DFT results

P-62m Pd2Si(10-10) on Fm-3m TbAs(100)
functional: r2SCAN+rVV10
ideal work of separation: 1.74 J/m²
smallest cross-interface atomic separation: 2.45 angstrom
V_CPD: 0.830 eV